{"formula": "monoclinic RuKO3", "sg": "P2_1/m, #11", "xc": "AM05", "magnetic moment [μ_B/atom]": 0.18}
{"formula": "Sr3Fe3Si2SbO14", "sg": "P321", "case": "spins 120° order", "xc": "PBEsol", "magnetic moment [μ_B/atom]": 0.00}
{"formula": "monoclinic CrNb5N6", "sg": "C2/m, #12", "xc": "vdW-DF2", "remark": "not the ground state", "magnetic moment [μ_B/atom]": 0.21}
{"formula": "trigonal In3Co4Y2", "sg": "P-3m1, #164", "xc": "PBEsol", "magnetic moment [μ_B/atom]": 0.34}
{"formula": "MnIrCoPb", "sg": "F-43m", "xc": "HSE12s", "magnetic moment [μ_B/atom]": 1.50}
{"formula": "tetragonal Ni8Pt", "sg": "I4/mmm, #139", "case": "ferromagnetic", "xc": "PBEsol", "magnetic moment [μ_B/atom]": 0.61}
{"formula": "tetragonal Ga3Cr", "sg": "I4/mmm, #139", "case": "fixed CrAl3 cell", "xc": "PBEsol", "magnetic moment [μ_B/atom]": 0.54}
{"formula": "tetragonal IrCr", "sg": "P4/mmm, #123", "case": "fixed VIr cell", "xc": "GAM", "magnetic moment [μ_B/atom]": 1.12}
{"formula": "monoclinic Au6MnTi", "sg": "C2/m, #12", "xc": "HSEsol", "magnetic moment [μ_B/atom]": 0.70}
{"formula": "VSe", "sg": "P63/mmc", "case": "+2.4% uniaxial strain along [1-100], other dimensions held", "xc": "HSE06", "remark": "not the ground state", "magnetic moment [μ_B/atom]": 1.50}
{"formula": "monoclinic Ni7Rh3", "sg": "C2/m, #12", "case": "(100) plane strained biaxially by +2%", "xc": "mBEEF", "magnetic moment [μ_B/atom]": 0.86}
{"formula": "hexagonal FeNaH3", "sg": "P6_3/mmc, #194", "case": "↑↑↓↓", "xc": "PBEsol", "magnetic moment [μ_B/atom]": 0.00}